Computed values

* OH⁻-induced Si–Si cleavage of Si(SiH3)F2-SiH3 in water (cluster model for Si), 6 added explicit waters, c(etchant) = 1 mol/L, along the associative path: ωB97M-V/SMD//B3LYP-D4 (remark: this method missed its lab check; the change with temperature is unreliable; the vibrations don't confirm a saddle) ΔG‡(80 °C, largest rise from reactants or any earlier minimum) 41.2 kJ/mol, log10(k_Eyring/s⁻¹) per bond at 80 °C with 1 mol/L etchant 6.8
* F⁻-induced Si–N bond scission in SiF3-N(SiH3)2 (a cluster representing silicon nitride) in water, 6 added explicit waters, c(etchant) = 1 mol/L, along the associative path: ωB97M-V/SMD//B3LYP-D4 (remark: this method missed its lab check; the change with temperature is unreliable; ωB97M-V's Si-N barriers are far below those from measured etch rates) ΔG‡(80 °C, largest rise from reactants or any earlier minimum) 51.0 kJ/mol, log10(k_Eyring/s⁻¹) per bond at 80 °C with 1 mol/L etchant 5.3
* aqueous cleavage of the Si-O bond of SiF-O at a corner of the cube Si8O12, whose other corners bear H (a cluster model of SiO2) by water, 3 additional explicit water molecules, pure water, associative mechanism: ωB97M-V/SMD//B3LYP-D4 (remark: this method missed its lab check; the change with temperature is unreliable) ΔG‡(80 °C, largest rise from reactants or any earlier minimum) 73.5 kJ/mol, common logarithm of the transition-state theory (TST) rate per bond per second in pure water at 80 °C 2.0, ΔG‡(160 °C, largest rise from reactants or any earlier minimum) 85.6 kJ/mol, common logarithm of the transition-state theory (TST) rate per bond per second in pure water at 160 °C 2.6
* Hf-O bond cleavage in the Hf(OH)3-OZr(OH)3 cluster model of doped or mixed HfO2 by HF in aqueous solution, 3 added explicit waters, c(etchant) = 1 mol/L, via initial addition of the new group to the metal: ωB97M-V/SMD//B3LYP-D4 (remark: this method missed its lab check; the change with temperature is unreliable; the metal has fewer neighbors than in many solids, so may react far more easily than its film; the metal may hold too few waters; ωB97M-V's barriers on metals are below measured ones; forms with a further bridge, which can be much lower, were left out) ΔG‡(80 °C, largest rise from reactants or any earlier minimum) 54.1 kJ/mol, log10(k_Eyring/s⁻¹) per bond at 80 °C with 1 mol/L etchant 4.9
* Si–H bond cleavage in SiH2(OH)-H by HF2⁻ in aqueous solution, 3 added explicit waters, c(etchant) = 1 mol/L, along the associative path: ωB97M-V/SMD//B3LYP-D4 (remark: this method missed its lab check; the change with temperature is unreliable) ΔG‡(80 °C, largest rise from reactants or any earlier minimum) 63.6 kJ/mol, log10(k_Eyring/s⁻¹) per bond at 80 °C with 1 mol/L etchant 3.5
* oxidation of the Ge–H bond in GeH3-H by H2SO5 in aqueous solution, one-step oxidation mechanism, with 3 additional explicit waters, etchant as a preformed complex at 1 M: ωB97M-V/SMD//B3LYP-D4 (remark: this method missed its lab check; the change with temperature is unreliable; B3LYP-D4 and ωB97M-V disagree, so the saddle may be misplaced; probably too high, as this functional overestimates saddles with a long O-O bond; ωB97M-V's barriers for Ge and SiGe are far above those from measured etch rates) ΔG‡(80 °C, largest rise from reactants or any earlier minimum) 139.3 kJ/mol, per-bond log10 TST rate (rate in s⁻¹) for 1 M preassociated etchant at T = 80 °C -7.7, ΔG‡(130 °C, largest rise from reactants or any earlier minimum) 145.8 kJ/mol, per-bond log10 TST rate (rate in s⁻¹) for 1 M preassociated etchant at T = 130 °C -6.0
* hydrolysis of the Si–O bond of Si(CH3)(OH)2-OSiH3 (a low-k organosilicate cluster model) in aqueous solution, 1 further explicit water, in pure water, direct path with no adduct: ωB97M-V/SMD//B3LYP-D4 (remark: this method missed its lab check; the change with temperature is unreliable) ΔG‡(80 °C, largest rise from reactants or any earlier minimum) 137.8 kJ/mol, common logarithm of the transition-state theory (TST) rate per bond per second in pure water at 80 °C -7.5, ΔG‡(160 °C, largest rise from reactants or any earlier minimum) 151.2 kJ/mol, common logarithm of the transition-state theory (TST) rate per bond per second in pure water at 160 °C -5.3
* aqueous oxidation of the Si-H bond of SiH-H on an edge of a ten-atom cage cut from silicon and capped with H, as on a (100) face (a cluster model of silicon) by H2SO5, one-step oxidation mechanism, with 3 additional explicit waters, etchant as a preformed complex at 1 M: ωB97M-V/SMD//B3LYP-D4 (remark: this method missed its lab check; the change with temperature is unreliable; B3LYP-D4 and ωB97M-V disagree, so the saddle may be misplaced; probably too high, as this functional overestimates saddles with a long O-O bond) ΔG‡(80 °C, largest rise from reactants or any earlier minimum) 149.8 kJ/mol, per-bond log10 TST rate (rate in s⁻¹) for 1 M preassociated etchant at T = 80 °C -9.3, ΔG‡(130 °C, largest rise from reactants or any earlier minimum) 158.8 kJ/mol, per-bond log10 TST rate (rate in s⁻¹) for 1 M preassociated etchant at T = 130 °C -7.6
* oxidation of the Ge–H bond in the SiGe cluster model Ge(GeH3)(SiH3)2–H by H2O2 in aqueous solution, single-step oxidation in 1 M etchant, 3 extra water molecules treated explicitly: ωB97M-V/SMD//B3LYP-D4 (remark: this method missed its lab check; the change with temperature is unreliable; B3LYP-D4 and ωB97M-V disagree, so the saddle may be misplaced; probably too high, as this functional overestimates saddles with a long O-O bond; ωB97M-V's barriers for Ge and SiGe are far above those from measured etch rates) ΔG‡(80 °C, largest rise from reactants or any earlier minimum) 169.5 kJ/mol, log10(k_Eyring/s⁻¹) per bond at 80 °C with 1 mol/L etchant -12.2
* aqueous-phase scission of the silicon–oxygen bond in SiF3-OSiH3 (a molecular model for SiO2) by HF, 4 added explicit waters, c(etchant) = 1 mol/L, along the associative path: ωB97M-V/SMD//B3LYP-D4 (remark: this method missed its lab check; the change with temperature is unreliable) ΔG‡(80 °C, largest rise from reactants or any earlier minimum) 34.9 kJ/mol, log10(k_Eyring/s⁻¹) per bond at 80 °C with 1 mol/L etchant 7.7
* reaction in water of the HF2⁻ anion with the silicon nitride model compound Si(NH2)2(OH)-NHSiH3 to break the Si–N bond, 4 added explicit waters, c(etchant) = 1 mol/L, along the associative path: ωB97M-V/SMD//B3LYP-D4 (remark: this method missed its lab check; the change with temperature is unreliable; probably overstates the barrier, as another protonated group would leave first; ωB97M-V's Si-N barriers are far below those from measured etch rates) ΔG‡(80 °C, largest rise from reactants or any earlier minimum) 74.1 kJ/mol, log10(k_Eyring/s⁻¹) per bond at 80 °C with 1 mol/L etchant 1.9
* aqueous-phase scission of the germanium–oxygen bond in Ge(OH)3-OGe(OH)3 (a molecular model for GeO2) by H3PO4, 4 added explicit waters, c(etchant) = 1 mol/L, along the associative path: ωB97M-V/SMD//B3LYP-D4 (remark: this method missed its lab check; the change with temperature is unreliable) ΔG‡(80 °C, largest rise from reactants or any earlier minimum) 48.4 kJ/mol, log10(k_Eyring/s⁻¹) per bond at 80 °C with 1 mol/L etchant 5.7, ΔG‡(160 °C, largest rise from reactants or any earlier minimum) 69.1 kJ/mol, log10(k_Eyring/s⁻¹) per bond at 160 °C with 1 mol/L etchant 4.6
* aqueous oxidation of the Si-Si bond of SiH(OH)-SiH2 in the ring SiH(OH)(SiH2)5 (a cluster model of amorphous silicon) by peracetic acid, with 3 extra water molecules treated explicitly, 1 mol L⁻¹ etchant, oxidation via a multistep mechanism: ωB97M-V/SMD//B3LYP-D4 (remark: this method missed its lab check; the change with temperature is unreliable) ΔG‡(80 °C, largest rise from reactants or any earlier minimum) 88.9 kJ/mol, log10(k_Eyring/s⁻¹) per bond at 80 °C with 1 mol/L etchant -0.3
* the aqueous cleavage of the Si-N bond of Si(NHSiH3)(NH2)2-NHSiH3 (a cluster model of silicon nitride) by F⁻ with NH4⁺, 3 further explicit waters, etchant at 1 mol/L, its parts already together, associative path: ωB97M-V/SMD//B3LYP-D4 (remark: this method missed its lab check; the change with temperature is unreliable; probably overstates the barrier, as another protonated group would leave first; ωB97M-V's Si-N barriers are far below those from measured etch rates) overall free-energy barrier ΔG‡ (80 °C, largest climb from the reactants or any earlier minimum, even an off-pathway one) 59.7 kJ/mol, per-bond log10 TST rate (rate in s⁻¹) for 1 M preassociated etchant at T = 80 °C 4.0
* aqueous-phase scission of the tin–oxygen bond in Sn(OH)3-OSn(OH)3 (a molecular model for SnO2) by H3PO4, 1 more explicit water molecule(s), etchant 1 M, mechanism in which the metal first takes up the new group: ωB97M-V/SMD//B3LYP-D4 (remark: this method missed its lab check; the change with temperature is unreliable; rough, as its top isn't a saddle; the metal has fewer neighbors than in many solids, so may react far more easily than its film; the metal may hold too few waters; ωB97M-V's barriers on metals are below measured ones; forms with a further bridge, which can be much lower, were left out) overall free-energy barrier ΔG‡ (80 °C, largest climb from the reactants or any earlier minimum, even an off-pathway one) 48.5 kJ/mol, log10(k_Eyring/s⁻¹) per bond at 80 °C with 1 mol/L etchant 5.7, overall free-energy barrier ΔG‡ (160 °C, largest climb from the reactants or any earlier minimum, even an off-pathway one) 48.9 kJ/mol, log10(k_Eyring/s⁻¹) per bond at 160 °C with 1 mol/L etchant 7.1
* acid hydrolysis of the Si–O bond in the SiO2 cluster model SiF3-OSiH3 by aqueous H3O⁺, 6 added explicit waters, c(etchant) = 1 mol/L, along the associative path: ωB97M-V/SMD//B3LYP-D4 (remark: this method missed its lab check; the change with temperature is unreliable; rough, as its top isn't a saddle; probably too high, as the hydronium must stay beside the bond) ΔG‡(80 °C, largest rise from reactants or any earlier minimum) 53.2 kJ/mol, log10(k_Eyring/s⁻¹) per bond at 80 °C with 1 mol/L etchant 5.0, ΔG‡(160 °C, largest rise from reactants or any earlier minimum) 68.7 kJ/mol, log10(k_Eyring/s⁻¹) per bond at 160 °C with 1 mol/L etchant 4.7